Calculated properties

With r²SCAN+SOC, we obtain for a (11-20)-oriented surface of Hf1 Te1 (P-6m2) (film 7.4 angstroms in thickness) a CBM depth below vacuum of 3.60 eV.